Crystal & Symmetry & System & Theory & Remark & Electron effective mass [m_e] \\
\hline
PbMg2I6 & R3m & -1.6% uniaxial strain along [0001] & PBE+D3(BJ) & - & 0.59 \\
Sb2SSeI2 & Pmn21 & +3.6% shear strain between [100] and [001] & PBEsol+D3 & - & 0.31 \\
InAlP2 & P3m1 & +3% uniaxial strain along [1-100] & DFT (PBEsol) & - & 0.39 \\
Cs2SrV4O12 & P4/mmm & -1.5% uniaxial strain along [001] & AM05 & - & 2.30 \\
CdHg2Zn2S5 & Imm2 & - & PBE+D3(BJ) & - & 0.09 \\
InSe & - & sheet, +1.5% biaxial strain in its plane & DFT (PBE) & - & 0.18 \\
TiSi6C7 & R3m & +1.5% uniaxial strain along [0001], other dimensions held & GFN1-xTB (tight binding) & - & 1.76 \\
clinocervantite (SbO2) & - & - & DFT (PBEsol) & - & 0.77 \\
Li2SnWO6 & R3 & - & mBJ & - & 0.86 \\
Pb6SeTe5 & P-3m1 & +2% uniaxial strain along [11-20], other dimensions held & LAK & doubtful & 0.19 \\
lanarkite-type Pb2MoO5 & - & +2% uniaxial strain along [010] & LAK & - & 1.10 \\
RbKMnF4 & I4mm & - & DFT (PBE) & - & 0.51 \\